Q: What does r2SCAN give for tetragonal Ge3Ir4TiY2 (P-4m2)?
A: The field gradient Vzz (Y) is 2.84 ×10²¹ V/m², the field gradient's asymmetry (Y) is 0.10, the field gradient Vzz (Ti) is 0.67 ×10²¹ V/m², the field gradient's asymmetry (Ti) is 0.00, the quadrupole coupling size (Ti) is 4.01 MHz and the highest NQR line (Ti) is 0.858 MHz.

Q: What does r2SCAN give for trigonal Ir2Ti3V (P-3m1)?
A: The field gradient Vzz (V) is -0.21 ×10²¹ V/m², the field gradient's asymmetry (V) is 0.00, the quadrupole coupling size (V) is 0.269 MHz and the highest NQR line (V) is 0.058 MHz.